rev-vdW-DF2 run on H2O* + Cl* → HCl* + OH* on Al/Cu-terminated η2-CuAl(001) (b < c < a setting) finished: O–H distance in the transition state, breaking bond = 3.42 angstrom, transition-state H–Cl distance for the bond being formed = 1.30 angstrom, magnitude of the imaginary frequency at the transition state in the rigid-slab approximation = 207 cm-1, net Bader charge of the adsorbate at the transition state = -0.90 e, ΔZPE‡ (forward) = -0.14 eV